Simulation summary

crystal & space group & method & E_f [eV/atom] & lab value \\
\hline
CaInN & Cmcm & r2SCAN+rVV10 & -0.80 & - \\
Sr5Hg7Ti12O36 & Imm2 & r2SCAN meta-GGA & -2.66 & - \\
cubic LaBaSbSe & F-43m, no. 216 & r2SCAN meta-GGA & -1.89 & - \\
tetragonal TaON & I41md, no. 109 & r2SCAN+rVV10 & -2.14 & - \\
rhombohedral SnKBr3 & R3c, no. 161 & r2SCAN+rVV10 & -1.27 & - \\
cubic Cs2SiI6 & Fm-3m, no. 225 & r2SCAN+rVV10 & -0.97 & - \\
trigonal SnSbTe & P-3m1, no. 164 & r2SCAN meta-GGA & -0.16 & - \\
Hf2NCl2 & P-3m1 & DFT (PBEsol) & -1.73 & - \\
orthorhombic SnCdSeBr2 & Cmcm, no. 63 & r2SCAN meta-GGA & -0.81 & - \\
trigonal PdRb2C2 & P-31m, no. 162 & r2SCAN meta-GGA & -0.03 & - \\
monoclinic Ta2O3I4 & C2/m, no. 12 & r2SCAN+rVV10 & -1.73 & - \\
Be3As2 & Pmma & r2SCAN meta-GGA & -0.10 & - \\
monoclinic InS & C2/m, no. 12 & optB86b-vdW & -0.56 & InS (Pnnm): formation enthalpy = -140.6 kJ/mol (298 K) \\
tetragonal ZrBaS3 & - & r2SCAN+rVV10 & -2.16 & - \\
orthorhombic BN & Immm, no. 71 & r2SCAN+D4 & -1.22 & BN (hexagonal, P63/mmc): formation enthalpy = -254.4 kJ/mol (298 K) \\
Na2ZnCoF6 & C2/m & r2SCAN+U & -2.69 & - \\
trigonal LaK2O2 & P-3m1, no. 164 & DFT (PBE) & -2.04 & - \\
ZrP2S6 & P42/m & HSE06+D3 & -0.77 & - \\
tetragonal AuTh2 & I4/mcm, no. 140 & r2SCAN meta-GGA & -0.46 & - \\
rhombohedral Y2Ge2Te & R-3m, no. 166 & r2SCAN+rVV10 & -1.04 & - \\
rhombohedral LiAsCl6 & R-3, no. 148 & r2SCAN+rVV10 & -0.97 & - \\
PtS-type PtO & - & r2SCAN+rVV10 & -0.41 & formation enthalpy = -71.2 kJ/mol (298 K) \\
tetragonal NbRb3Te4 & P-421c, no. 114 & r2SCAN+rVV10 & -0.96 & - \\
cubic PbRh2Li & Fm-3m, no. 225 & DFT (PBEsol) & -0.21 & - \\